Simulation summary

| Formula | Symmetry | System | Method | Remark | Result |
|---|---|---|---|---|---|
| CsGaTe2 | P-1 | - | vdW-DF3-opt2 | - | formation enthalpy -0.7 eV per atom |
| ZrCo5 | F-43m | - | HSE06 hybrid DFT | - | magnetic moment 1.3 Bohr magnetons per atom |
| Zr4N2TeSe | P-6m2 | - | r2SCAN meta-GGA | - | phonon contribution to the basal-plane electrical resistivity at room temperature 30.54 μΩ·cm; c-axis electron-phonon resistivity at room temperature 49.65 μΩ·cm; electron-phonon coupling constant λ 0.585; electron mean free path λ (300 K) 4.718 nm |
| ordered Ba0.75Sr0.25C2 | C2 | +5.4% shear strain between [100] and [010] | DFT (PBEsol) | - | strain energy Es 5.194 meV per atom; shear stress 1.397 GPa |
| ScAl2B6 | P6/mmm | - | PET-OMat-S (machine-learned potential) | without LO-TO splitting | highest optical phonon frequency at Γ 925 cm^-1 |
| Zr3NbAl2C2 | P3m1 | - | DFT (PBEsol) | - | resistivity ρ at 300 K 36 μΩ·cm |
| Ca2BiSbO6 | R3 | - | DFT (PBEsol) | - | CBM effective mass 0.70 m_e |
| MoIr2Al | P4/mmm | - | PET-OMAD-S (machine-learned potential) | - | elastic stiffness constant C44 184.8 GPa; polycrystalline Poisson's ratio ν (Hill average) 0.261; polycrystalline longitudinal elastic wave velocity vl 5.603 km/s; shear sound speed (polycrystalline) 3.187 km/s; Debye temperature from elastic wave velocities 437.9 K |
| CuZn2GaTe4 | I-42m | +0.8% biaxial strain in the (100) plane | r2SCAN meta-GGA | - | atomic volume 28 Å^3/atom |
| YScIn2N4 | Cm | - | PET-OMAD-S (machine-learned potential) | - | formation enthalpy -0.9 eV per atom |
| Ti3Pt3GeSi2 | Imm2 | - | sX-LDA | - | calculated band gap 1.1 eV |
| CoPt2 | Immm | - | HSE06 hybrid DFT | doubtful: the run may have ended in a false, metastable or unconverged electronic or spin state | magnetic moment 1.0 Bohr magnetons per atom |
| ordered Mg0.25Cd0.5Zn0.25O | Pm | - | rMS-RPBEl | doubtful: it includes the strain energy of another functional's geometry | formation enthalpy -1.3 eV per atom |
| ZrW2Si6 | C222 | - | MS1 | - | formation enthalpy -0.2 eV per atom |
| KMgTlF4 | I4mm | - | rSCAN | - | reciprocal of the direction-averaged inverse hole effective mass 1.098 m_e |
| VAl2 | Cmmm | - | HSE06 hybrid DFT | - | calculated band gap 0.0 eV |